Computed values

Compound & Method & Remark & Result \\
\hline
the reaction 5/16 Mo3Si(s) + SiHCl3(g) → 3/16 Mo5Si3(s) + 3/4 SiCl4(g) + 1/2 H2(g) & r2SCAN+rVV10//rev-vdW-DF2 & not checked against measurements & reaction energy from total electronic energies -0.19 eV; ΔG at 200 °C with each gas at 1 bar -0.27 eV; ΔG at 300 °C with each gas at 1 bar -0.28 eV; ΔG at 400 °C with each gas at 1 bar -0.29 eV \\
Σ29 (423)[11-2] symmetric tilt grain boundary in bcc Ta & r2SCAN & not checked against measurements & work of separation from the relaxed surface energies of the pristine crystal 4.47 J m⁻²; bulk cleavage energy on the grain boundary planes 5.81 J m⁻² \\